{"formula": "beryllium diphosphide", "sg": "No. 15", "case": "carriers: electrons", "xc": "PBEsol, with HSE06's band energies", "electron mobility along the highest-mobility axis (full matrix elements) [cm2/V·s]": 560, "product of the electron mobility and the 3/2 power of the relative DOS effective mass [cm2/V·s]": 710, "τ_m (electrons) [fs]": 120, "abs(S) at n_e = 10¹⁸ cm⁻³ (same model) [μV K⁻¹]": 460, "relative contribution of acoustic phonons to the resistivity for conduction electrons, to the nearest 5 per cent [%]": 20, "HSE06 electron DOS effective mass [m_e]": 1.33}
{"formula": "Cu2SCl", "sg": "P-3m1", "xc": "DFT-r2SCAN", "polarised reflectance contrast ΔR at 555 nm [points]": 7}
{"formula": "ThPaSbTe", "sg": "No. 129", "xc": "DFT-r2SCAN", "heat of formation [eV/atom]": -0.91}
{"formula": "Na4Li2Fe3(PO4)4", "sg": "No. 2", "xc": "r²SCAN+U", "minimum optical vibrational frequency [cm-1]": 44}
{"formula": "BNH", "sg": "No. 12", "xc": "r²SCAN+rVV10", "calculated density [g/cm^3]": 1.67, "E_coh [eV/atom]": 5.32}
{"formula": "YAlO", "sg": "No. 129", "xc": "r²SCAN, from the optical spectrum", "ω_p,intra [eV]": 6.53}
{"formula": "Mg3Zr12N16", "sg": "No. 166", "xc": "DFT-r2SCAN", "volume per atom [Å3/atom]": 12.5}
{"formula": "TbNiGeH2", "sg": "No. 194", "xc": "DFT-r2SCAN", "electrical resistivity of a square nanowire 8 nm wide at 300 K (r2SCAN) [μΩ cm]": 21.5}
{"formula": "Zr3BeAlC4", "sg": "No. 160", "xc": "r²SCAN+rVV10", "shear modulus [GPa]": 178, "modulus of elasticity in tension [GPa]": 421}
{"formula": "ordered BiTa1.5Nb1.5S6", "sg": "No. 189", "case": "temperature: 300", "xc": "DFT-HSE06", "four-phonon scattering fraction for heat-carrying phonons at 300 K (BTE, HSE06) [%]": 6.3, "Λ_50 at 300 K (phonon BTE, HSE06) [nm]": 42.7}
{"formula": "Cd3Ga2Ti3O12", "sg": "P1", "xc": "r²SCANh", "electronic contribution to the dielectric constant": 5.13, "lowest optical phonon frequency at Γ [cm-1]": 79, "highest phonon frequency at Γ with the non-analytical term correction [cm-1]": 814}
{"formula": "SiSe4", "sg": "No. 81", "xc": "r²SCAN+rVV10", "calculated density [g/cm^3]": 4.35, "energy relative to competing phases [meV atom⁻¹]": 138, "E_coh [eV/atom]": 3.29}